{"compound": "B1 magnesia", "system": "F-for-O substitution adjacent to a Sc-for-Mg substitution, charge +1, spin 1/2, about C2v symmetry, nucleus: Mg with 6 O at 2.10 to 2.13 Å, 2.97 Å from the atom with the most spin, mean of 2 alike", "method": "r²SCAN on HSE06 geometries", "quadrupole coupling eQVzz/h of ²⁵Mg [MHz]": 1.15, "net spin on the atom (in its Voronoi cell) [electrons]": 0.009}